First-principles data

surface reaction MoO(C6H6)_ads → MoO_ads + C6H6_ads over Mo(321); harmonic transition-state theory on RPBE//rev-vdW-DF2 (remark: no saddle was found on the path); log₁₀ of the forward rate constant kf (s⁻¹) at 200 °C 9.6; log₁₀ of the forward rate constant kf (s⁻¹) at 300 °C 10.4; log₁₀ of the forward rate constant kf (s⁻¹) at 400 °C 11.0; log10 of the backward rate constant in site⁻¹ s⁻¹ at 300 °C and unit coverages 10.9
gas-phase ion-pair formation e⁻ + Hacac → acac⁺ (rearranged) + H⁻ + e⁻, parent molecule: acetylacetone (enol), acac: the neutral radical of the acetylacetonato ligand; PBE0-D3(BJ)//ωB97X-D3(BJ) (remark: not checked against measurements); thermodynamic threshold energy at 0 K 11.78 eV